DFT results

compound & space group & system & expt. & theory & remark & result \\
\hline
AlBN$_{2}$ & P3m1, #156 & (11-20) slab, 4.3 Å film & - & PBE & - & calculated bandgap energy 1.88 eV \\
beta-strontium disilicide & I4$_{1}$/amd, #141 & (110) slab, 6.2 Å film & - & PBEsol & - & work function Φ 3.38 eV \\
Ge3SSeTe & #156 & (11-20)-oriented surface, thickness t = 9.9 Å & - & r²SCAN & doubtful: it includes the strain energy of another functional's geometry & specific surface energy 0.18 J/m² \\
Ga$_{4}$Se$_{3}$S$_{3}$ & P1, #1 & - & - & PBE & - & mixing energy relative to Ga$_{2}$Se$_{3}$ and Ga$_{2}$S$_{3}$ in the Cc structure 7.833 meV atom⁻¹ \\
B$_{3}$Sb$_{2}$As & Imm2, #44 & (100) slab, 5.4 Å film & - & optB86b-vdW & - & work function Φ 5.35 eV \\
t-zirconium dioxide & - & Y$_{Zr}$, 1 in 8 & undoped ZrO2 (tetragonal, P42/nmc): band gap 5.8 eV & WC & - & calculated widest band gap in the vicinity of the Fermi level 3.995 eV; calculated highest occupied to lowest unoccupied eigenvalue gap 0.000 eV \\
ZrMoN$_{2}$ & P-6m2, #187 & V$_{Zr}^{0}$, 32-atom cell, from the pure elements & - & LDA & doubtful: it includes the strain energy of another functional's geometry & E$_{f}$ 4.70 eV \\
In4GaSb5 & Cm & (010) surface, 4.6 Å film & bulk Ga0.2In0.8Sb (alloy, F-43m): band gap 0.23 eV (polycrystal, 300 K, electrical and optical) & PBE & - & calculated direct gap E$_{g}$,dir 1.299 eV \\
SnZnMgGeO6 & No. 146 & - & - & r²SCAN & - & cell volume per atom 10.6 Å3/atom \\
2H-silicon carbide & P6$_{3}$mc, #186 & V$_{C}^{0}$, 36-atom cell & - & LDA & doubtful & net spin magnetisation per cell 0.075 μ_B \\
WMoGe$_{2}$Si$_{2}$ & Amm2, #38 & (010) slab, 9.3 Å film & - & PBE & - & calculated bandgap energy 0.00 eV \\
1T-hafnium diselenide & - & ultrathin sheet, 2 layers & bulk HfSe2 (P-3m1): band gap 1.1 eV & r2SCAN+rVV10 & - & calculated bandgap energy 0.73 eV \\
aluminum monoxycarbide & P-6m2, #187 & P$_{C}$, 1 in 8 & - & r²SCAN & - & net spin magnetisation per cell 0.999 μ_B; largest on-site spin moment 0.071 μ_B \\
KLiBi2O6 & R3 & neutral Bi interstitial, 30-atom cell, from the pure elements & - & PBE & doubtful: it includes the strain energy of another functional's geometry & E$_{f}$ -1.90 eV \\
SrAg$_{4}$AsSb & R3m, #160 & As$_{Sb}^{0}$, 28-atom cell, from the pure elements & - & r²SCAN & - & E$_{f}$ -0.17 eV \\
SnGeSTe & R3m & - & - & PET-OMat-S (machine-learned potential) & - & B$_{0}$ 30 GPa \\
In2Al2PAs3 & Cm & (010) surface, 6.2 Å film & - & PBEsol & - & calculated bandgap energy 0.35 eV \\
rubidium auride & Pm-3m, #221 & (110) slab, 11.9 Å film & - & HSE06@PBE & - & electron affinity 2.56 eV \\
B2 cobalt aluminide & Pm-3m, #221 & Al$_{Co}^{0}$, 32-atom cell, Co-rich & - & PBE & - & E$_{f}$ 3.07 eV \\
PdIn$_{2}$ & I4/mmm, #139 & (010) slab, 9.1 Å film & - & PBEsol & - & specific surface energy 0.83 J/m² \\
CrMnTe2 & R3m & (11-20) surface, 6.6 Å film & - & PBE & - & DOS near E$_{F}$ (about ±0.2 eV) 0.474 states/eV per atom; DOS spin polarization near E$_{F}$ 98.06 %; largest on-site spin moment 4.016 μ_B \\
CdZnSSe & R3m, #160 & V$_{S}^{0}$, 28-atom cell, from the pure elements & - & PBEsol & - & E$_{f}$ 2.43 eV \\
GeSiO$_{4}$ & P2$_{1}$, #4 & (001) slab, 21.1 Å film & - & PBE+D3(BJ) & - & calculated direct gap E$_{g}$,dir 2.876 eV \\
Cd$_{3}$HgS$_{4}$ & Cm, #8 & - & - & r²SCAN & - & a 15.39 Å; unit-cell edge length b 4.178 Å; cell length c 7.226 Å; D$_{calc}$ 5.391 g/cc; average nearest-neighbor distance 2.549 Å; average distance from Hg to its 4 nearest neighbors 2.569 Å \\